With r2SCAN+rVV10, we obtain for the initially bare Cu2O(111) surface at HBr coverage of 2.4 nm⁻² (in-plane supercell area: 1.24 nm2) (remark: a rebuilt layer, which a real surface needn't reach; from a provisional projection) an average ICOHP of the Br-Cu bonds for added Br coordinated to 2 Cu of -2.08 eV and a mean bromine–copper bond order (ICOBI) for added bromine bound to 2 Cu of 0.34.